Computed values

We ran r²SCAN on orthorhombic lead zirconate (Cmcm) ([100] axis strained uniaxially by +1.6%) and found that its longest Pb–neighbour distance in the first coordination sphere is 2.719 angstrom and its strain averaged over the two transverse directions is -0.361 %.

When rhombohedral yttrium indium nitride (Y3In2N5) (R-3m) is calculated with PBE, the E_form is -0.89 eV atom⁻¹.

We ran LDA on monoclinic cobalt copper telluride (CoCuTe4) (P2_1/c) (+1.5% biaxial strain parallel to (001)) and found that its average DOS within approximately ±0.4 eV of the Fermi level is 0.438 states/eV per atom, its ΔE vs. the undeformed cell is 5.773 meV atom⁻¹ and its average in-plane stress (σxx + σyy)/2 (tensile > 0) is 2.828 GPa.

We ran rSCAN on ReZn (Pm-3m) and found that its average DOS within approximately ±0.2 eV of the Fermi level is 0.835 states/eV per atom and its avg. Fermi velocity vF is 5.815 10⁵ m/s.

We ran GFN1-xTB (tight binding) on trigonal GaAl2PAs2 (P3m1) (-3.6% (0001) biaxial strain, out-of-plane dimension fixed) and found that its ΔE vs. the undeformed cell is 32.01 meV atom⁻¹ and its average in-plane stress (σxx + σyy)/2 (tensile > 0) is -7.072 GPa.

We ran PBEsol on antifluorite beryllium carbide (remark: without LO-TO splitting) and found that its top zone-centre optical mode is 708 cm^-1.

When orthorhombic Ba-Sr-Ca-Sn compound BaSrCa2Sn2 (Pmn2_1) ([001], [100] shear strain component = +5.4%) is calculated with HSE06@PBE, the calculated bandgap energy is 0.61 eV.

We ran optB88-vdW on tetragonal Ti2PN (P4/mmm) and found that its calculated bandgap energy is 0.00 eV.